First-principles data

PBEsol gives Si: silicon with 2 P added and 1 Si removed, structure 23f631 a ΔE vs. initial structure of -0.08 eV.